| formula | space group | system | method | remark | result |
|---|---|---|---|---|---|
| Zr₃CN₂ | P3̄m1 | - | optB88-vdW | doubtful: it includes the strain energy of another functional's geometry | formation enthalpy -1.7 eV atom⁻¹ |
| petříčekite (CuSe₂) | - | (010) facet, 12.5 Å slab | PBE+D3(BJ) | - | work function Φ 5.1 eV |
| ZnGeN₂ | P2₁/c | - | PBE | - | a-axis length 5.552 Å; unit cell dimension b 6.449 Å; lattice constant c 5.528 Å; crystal density 5.573 g cm⁻³; mean nearest-neighbour distance 1.911 Å; β (conventional cell) 91.25 degrees |
| W₃Mo₂N₅ | P6̄m2 | neutral O interstitial (Oᵢ), calculated in a cell of 40 atoms | PBEsol | - | maximum change in position of a host atom 0.324 Å |